compound & space group & theory & remark & result \\
\hline
hexagonal CmCl$_3$ & P6$_3$/m & DFT-PBEsol & - & elastic constant C44 33.06 GPa; largest spin moment on one atom 6.731 μB; Poisson's ratio (Hill average) 0.270; longitudinal speed of sound in a polycrystal 3.331 km/s; transverse speed of sound in a polycrystal 1.869 km/s; elastic Debye temperature 215.1 K \\
rhombohedral MgMnIn$_4$S$_8$ & R3m & PET-OMat-S (machine-learned potential) & - & elastic constant C44 18.22 GPa; Poisson's ratio (Hill average) 0.342; longitudinal speed of sound in a polycrystal 4.748 km/s; transverse speed of sound in a polycrystal 2.330 km/s; elastic Debye temperature 274.4 K \\
hexagonal Mn$_3$Ni & P6$_3$/mmc & MEAM (force field) & - & elastic constant C44 43.75 GPa; Poisson's ratio (Hill average) 0.355; longitudinal speed of sound in a polycrystal 5.220 km/s; transverse speed of sound in a polycrystal 2.472 km/s; elastic Debye temperature 360.7 K \\
tetragonal BaCa$_3$Sb$_2$O & I4mm & MACE-MPA-0 (machine-learned potential) & - & elastic constant C44 17.96 GPa; highest zone-centre vibration of the computed cell 274.3 cm⁻¹; Poisson's ratio (Hill average) 0.244; longitudinal speed of sound in a polycrystal 4.124 km/s; transverse speed of sound in a polycrystal 2.398 km/s; elastic Debye temperature 258.9 K \\
CoNiAs & F-43m & DFT-PBEsol & - & elastic constant C44 76.93 GPa; Poisson's ratio (Hill average) 0.396 \\
rhombohedral Ru$_2$RhCoAl$_4$ & R3m & SevenNet-0 (machine-learned potential) & - & elastic constant C44 45.24 GPa; Poisson's ratio (Hill average) 0.361; longitudinal speed of sound in a polycrystal 5.933 km/s; transverse speed of sound in a polycrystal 2.768 km/s; elastic Debye temperature 392.7 K \\
tetragonal Ba$_2$AgSbO$_6$ & I4/m & PBEsol+D3(BJ) & - & elastic constant C44 24.02 GPa; Poisson's ratio (Hill average) 0.357; longitudinal speed of sound in a polycrystal 4.984 km/s; transverse speed of sound in a polycrystal 2.348 km/s; elastic Debye temperature 324.4 K \\
Co4Pt3Pd2Ni & P4/mmm & EAM (force field) & - & elastic constant C44 95.20 GPa; Poisson's ratio (Hill average) 0.362; longitudinal speed of sound in a polycrystal 4.594 km/s; transverse speed of sound in a polycrystal 2.135 km/s; elastic Debye temperature 305.2 K \\
tetragonal Ir$_8$Cu & I4/mmm & PET-OMAD-S (machine-learned potential) & - & elastic constant C44 228.5 GPa; Poisson's ratio (Hill average) 0.263; longitudinal speed of sound in a polycrystal 5.354 km/s; transverse speed of sound in a polycrystal 3.034 km/s; elastic Debye temperature 418.4 K \\
tetragonal Cr$_2$CoB$_2$ & P4/mbm & SevenNet-l3i5 (machine-learned potential) & - & elastic constant C44 196.5 GPa; Poisson's ratio (Hill average) 0.310; longitudinal speed of sound in a polycrystal 8.193 km/s; transverse speed of sound in a polycrystal 4.302 km/s; elastic Debye temperature 690.3 K \\
rhombohedral Ca$_4$HfNb$_3$N$_8$ & R$\bar{3}$m & PET-OMat-S (machine-learned potential) & - & elastic constant C44 126.9 GPa; Poisson's ratio (Hill average) 0.207 \\
tetragonal Ta$_4$Rh$_5$ & I4/mmm & PET-OMat-S (machine-learned potential) & doubtful: the cell is unstable against strain in DFT & elastic constant C44 132.9 GPa; Poisson's ratio (Hill average) 0.339; longitudinal speed of sound in a polycrystal 4.852 km/s; transverse speed of sound in a polycrystal 2.393 km/s; elastic Debye temperature 318.8 K \\